Calculated properties

According to HSE, Mo12Lu7GdO48 (P1, No. 1) has a computed Eg^dir of 5.02 eV.
According to HSE, Zn2FeRuP4O14 (P-1, No. 2) has a computed Eg^dir of 2.82 eV.